formula; symmetry; case; theory; remark; result; measured
trigonal F6LiRbTi; No. 149; -; G0W0+BSE; -; "electron–hole binding energy of the lowest direct excitonic state 3.973 eV; energy of the first bright exciton 6.496 eV; index of refraction n at a wavelength of 589 nm accounting for electron-hole attraction 1.461"; -
SeF6; Im-3m; at 8 GPa; HSE06+BSE; -; "electron–hole binding energy of the lowest direct excitonic state 3.517 eV; energy of the first bright exciton 4.984 eV; index of refraction n at a wavelength of 589 nm accounting for electron-hole attraction 1.523"; -
trigonal F6GaInMn; No. 149; biaxial ε∥ = +3%, (0001) plane; G0W0+BSE; -; "electron–hole binding energy of the lowest direct excitonic state 1.799 eV; index of refraction n at a wavelength of 589 nm accounting for electron-hole attraction 1.551"; -
CsSbO2; C2/c; -; HSE06+BSE; -; electron–hole binding energy of the lowest direct excitonic state 0.951 eV; -
wakefieldite (O4VY); -; -; HSE06+BSE; -; "electron–hole binding energy of the lowest direct excitonic state 1.082 eV; energy of the first bright exciton 3.916 eV; index of refraction n at a wavelength of 589 nm accounting for electron-hole attraction 2.119"; refractive index 1.97 (at 800 nm)
triclinic F6HSnTl; No. 1; -; HSE06+BSE; -; "electron–hole binding energy of the lowest direct excitonic state 1.686 eV; energy of the first bright exciton 3.828 eV; index of refraction n at a wavelength of 589 nm accounting for electron-hole attraction 1.697"; -
trigonal K3O6RbSSe; No. 156; -; HSE06+BSE; -; "electron–hole binding energy of the lowest direct excitonic state 1.971 eV; energy of the first bright exciton 4.191 eV; index of refraction n at a wavelength of 589 nm accounting for electron-hole attraction 1.733"; -
tetragonal GaO4V; No. 82; -; HSE06+BSE; -; "electron–hole binding energy of the lowest direct excitonic state 2.633 eV; energy of the first bright exciton 3.117 eV; index of refraction n at a wavelength of 589 nm accounting for electron-hole attraction 1.802"; -
rhombohedral COS; No. 160; -; HSE06+BSE; -; "electron–hole binding energy of the lowest direct excitonic state 4.206 eV; energy of the first bright exciton 4.853 eV"; -
monoclinic F8SrY2; No. 12; uniaxial [001] strain of -1%; HSE06+BSE; -; "electron–hole binding energy of the lowest direct excitonic state 1.693 eV; energy of the first bright exciton 7.796 eV; index of refraction n at a wavelength of 589 nm accounting for electron-hole attraction 1.635"; -
tetragonal MgO4Se; No. 82; -; HSE06+BSE; -; "electron–hole binding energy of the lowest direct excitonic state 3.064 eV; energy of the first bright exciton 4.535 eV; index of refraction n at a wavelength of 589 nm accounting for electron-hole attraction 1.560"; -
HfV2O4; Imma; -; HSE06+BSE; -; electron–hole binding energy of the lowest direct excitonic state 1.026 eV; -
orthorhombic O4PbSi; No. 20; -; HSE06+BSE; -; "electron–hole binding energy of the lowest direct excitonic state 0.876 eV; energy of the first bright exciton 2.442 eV"; -
trigonal O6SSrZr; No. 149; -; G0W0+BSE; -; "electron–hole binding energy of the lowest direct excitonic state 0.772 eV; energy of the first bright exciton 3.633 eV; index of refraction n at a wavelength of 589 nm accounting for electron-hole attraction 1.921"; -
trigonal Al2Ba3O9W; No. 164; -; HSE06+BSE; -; "electron–hole binding energy of the lowest direct excitonic state 0.804 eV; index of refraction n at a wavelength of 589 nm accounting for electron-hole attraction 2.144"; -
BaZnCO3F2; P63/m; -; HSE06+BSE; -; "electron–hole binding energy of the lowest direct excitonic state 2.138 eV; index of refraction n at a wavelength of 589 nm accounting for electron-hole attraction 1.739"; -
Ba3Zr2SnO9; P-3m1; -; HSE06+BSE; -; "electron–hole binding energy of the lowest direct excitonic state 0.682 eV; energy of the first bright exciton 5.110 eV; index of refraction n at a wavelength of 589 nm accounting for electron-hole attraction 2.202"; -
zircon-type LuO4P; No. 141; uniaxial [001] strain of -1.5%; HSE06+BSE; doubtful; "electron–hole binding energy of the lowest direct excitonic state 2.215 eV; energy of the first bright exciton 5.942 eV; index of refraction n at a wavelength of 589 nm accounting for electron-hole attraction 1.862"; unstrained LuO4P (I41/amd): refractive index 1.675 (at 589 nm, in the basal plane)
trigonal Br3FH2Sc2; No. 156; -; HSE06+BSE; -; "electron–hole binding energy of the lowest direct excitonic state 0.700 eV; energy of the first bright exciton 3.387 eV; index of refraction n at a wavelength of 589 nm accounting for electron-hole attraction 2.411"; -
hexagonal BeO; No. 176; -; G0W0+BSE; -; "electron–hole binding energy of the lowest direct excitonic state 0.937 eV; energy of the first bright exciton 8.657 eV; index of refraction n at a wavelength of 589 nm accounting for electron-hole attraction 1.597"; "BeO (phase not stated): refractive index 1.73 (at 589 nm, single value); BeO (wurtzite, P63mc): exciton binding energy 175 meV"
LaHCl2; R3m; -; HSE06+BSE; doubtful; "electron–hole binding energy of the lowest direct excitonic state 1.477 eV; energy of the first bright exciton 4.439 eV; index of refraction n at a wavelength of 589 nm accounting for electron-hole attraction 2.045"; -
cristobalite-type AlO4P; No. 82; biaxial ε∥ = -3%, (001) plane; HSE06+BSE; -; "electron–hole binding energy of the lowest direct excitonic state 1.518 eV; index of refraction n at a wavelength of 589 nm accounting for electron-hole attraction 1.563"; unstrained AlO4P (berlinite): refractive index 1.529 (at 589 nm, single tabulated index)
monoclinic O2Ti; No. 12; -; HSE06+BSE; -; "electron–hole binding energy of the lowest direct excitonic state 0.529 eV; energy of the first bright exciton 3.707 eV; index of refraction n at a wavelength of 589 nm accounting for electron-hole attraction 2.513"; "O2Ti (phase not stated): refractive index 2.7 (at 632 nm, 298 K); O2Ti (rutile, P42/mnm): exciton binding energy 4 meV"
C2BrNO; P-1; at 1.5 GPa; HSE06+BSE; -; "electron–hole binding energy of the lowest direct excitonic state 3.020 eV; energy of the first bright exciton 2.726 eV"; -